Q: What does LDA give for the (001) face of fcc titanium (film 10.3 angstroms in thickness)?
A: The electronic DOS in a window of about ±0.2 eV centered on the Fermi energy is 1.888 states/eV per atom.

Q: What does PBE give for a sheet of HfSeTe (P3m1) (1 layer)?
A: The electronic DOS in a window of about ±0.2 eV centered on the Fermi energy is 0.167 states/eV per atom.

Q: What does PBEsol give for Ir1 Mn3 (P63/mmc)?
A: The electronic DOS in a window of about ±0.2 eV centered on the Fermi energy is 1.055 states/eV per atom.

Q: What does PBE give for the (100) face of Ni1 Si2 Zr1 (Pmn21) (film 7.7 angstroms in thickness)?
A: The electronic DOS in a window of about ±0.2 eV centered on the Fermi energy is 0.354 states/eV per atom.

Q: What does PBEsol give for TaNi3 (Pmmn)?
A: The electronic DOS in a window of about ±0.2 eV centered on the Fermi energy is 0.640 states/eV per atom.

Task: estimate the r2SCAN result for the (110) face of Ag1 Cu1 (P4/nmm) (film 4.0 angstroms in thickness) (remark: doubtful: the k-mesh, or the interpolation on it, may be too coarse).
Answer: electronic DOS in a window of about ±0.2 eV centered on the Fermi energy 0.272 states/eV per atom

Task: estimate the PBEsol result for the (110) surface of AgCu2Al3 (P2/m) (7.1 Å film).
Answer: electronic DOS in a window of about ±0.2 eV centered on the Fermi energy 0.266 states/eV per atom

Task: estimate the PBE result for the (010) face of marcasite iron ditelluride (Pnnm) (film 15.6 angstroms in thickness) (remark: doubtful).
Answer: electronic DOS in a window of about ±0.2 eV centered on the Fermi energy 0.666 states/eV per atom

Q: What does LDA give for the (110) face of In1 Li1 (Pm-3m) (film 4.7 angstroms in thickness)?
A: The electronic DOS in a window of about ±0.2 eV centered on the Fermi energy is 0.337 states/eV per atom.

Task: estimate the PW91 result for the (110) face of In1 Mg1 (P4/mmm) (film 6.9 angstroms in thickness).
Answer: electronic DOS in a window of about ±0.2 eV centered on the Fermi energy 0.609 states/eV per atom

Q: What does PBE give for the (11-20) face of Ag1 Au1 Cd2 Sb2 (R3m) (film 7.1 angstroms in thickness)?
A: The electronic DOS in a window of about ±0.2 eV centered on the Fermi energy is 0.421 states/eV per atom.

Task: estimate the PBEsol result for ZrNb3 (Cmmm).
Answer: electronic DOS in a window of about ±0.2 eV centered on the Fermi energy 1.595 states/eV per atom and mean magnitude of the group velocity on the Fermi surface 3.599 10⁵ m/s

Task: estimate the r2SCAN result for the (11-20) face of hcp hafnium metal (P63/mmc) (film 9.6 angstroms in thickness) (remark: doubtful).
Answer: electronic DOS in a window of about ±0.2 eV centered on the Fermi energy 0.569 states/eV per atom

Task: estimate the r2SCAN result for the (110) face of Si1 Zr3 (P42/n) (film 7.7 angstroms in thickness).
Answer: electronic DOS in a window of about ±0.2 eV centered on the Fermi energy 0.922 states/eV per atom

Q: What does rev-vdW-DF2 give for a 2D sheet of Al1 Cl2 Fe1 O2 (Pmm2) (layer number N = 1) (remark: not the ground state; doubtful)?
A: The electronic DOS in a window of about ±0.2 eV centered on the Fermi energy is 0.514 states/eV per atom.

Q: What does PBE+rVV10L give for the (10-10) face of Al1 Cu1 (R-3m) (film 7.1 angstroms in thickness)?
A: The electronic DOS in a window of about ±0.2 eV centered on the Fermi energy is 0.286 states/eV per atom.